Within PBEsol ΔSCF on r²SCAN+rVV10 geometries, a surface As atom (bonded to 3 Ga, and to F of the adsorbate; 0.4 Å below the adsorbate-free surface's top heavy atom) beside reacted XeF2 (split into Xe (with no bond to the surface), F (on Ga) and F (on As)) on clean GaAs(110) (θ = 0.74 nm⁻²) (remark: its lab check passed, but had no case like this; other products may be lower) is found to have an As 3d5/2 CLS relative to the substrate component of 1.18 eV.